| formula | symmetry | case | functional | result |
|---|---|---|---|---|
| hexagonal TiMo3Se8 | #187 | - | vdW-DF-cx | volume per atom 20.3 Å³ per atom |
| trigonal PbGe2Te3 | #164 | biaxially strained by +1% in the (0001) plane | WC | theoretical minimum direct energy gap 0.596 eV |